First-principles data

[DFT-PBEsol] ordered MoSe0.75S0.25Te, 2D sheet (remark: doubtful: the cell and its end members may not have kept one structure): ΔE_mix vs. isostructural 2D MoSTe and 2D MoSeTe = -2.023 meV per atom